Simulation summary

Task: estimate the transition-state theory on optB88-vdW//r2SCAN+rVV10 result for MoOCl4 adsorbed on non-crystalline SiO2 with 4.1 surface OH groups per square nanometer (at a gas pressure of 10 Pa, in a 1.45 nm² simulation cell) (remark: not checked against measurements; one patch of a glass that a learned potential made; the slab has a lower form).
Answer: log10 of the equilibrium fractional coverage by the intact molecule at 250 °C, ignoring reactions -5.1